formula	symmetry	system	functional	remark	result
Ba6SSe5	C2/m	P substituting for Se (site 2 of 3), 1 in 15	EV93	-	net magnetic moment of the simulation cell (spin only) 1.004 μB; largest on-site spin moment 0.316 μB
YSi2	P6/mmm	Li substituting for Si, 1 in 16	optB88-vdW	-	DOS within ~0.4 eV of EF 0.459 states/eV per atom
Cd4ZnTe5	I-4	(100) surface, 5.1 Å film	r2SCAN+D4	-	ionization potential (IP) 5.5 eV
Ti₃TaIn₂	#164	-	r2SCAN+SOC	-	V/N 18 Å^3/atom
Mn₅O₈	#166	chlorine substituting for oxygen (Cl_{O}) (3-fold site), 1/16 substitution	DFT-PBEsol	-	ΔE_sub 2.0 eV
MgY₂Au	#123	-	AM05	-	DOS within ~0.2 eV of EF 0.912 states/eV per atom; average Fermi velocity 3.107 10⁵ m/s
SrZnGa2	Cmcm	(001) surface, 10.1 Å film	r2SCAN+D3(BJ)	-	surface energy per unit area 1.1 J/m2
In₃Te₄	#166	hafnium substituting for indium (Hf_{In}) (site 2 of 2), 1/12 substitution	N12	doubtful: it includes the strain energy of another functional's geometry	ΔE_sub -0.8 eV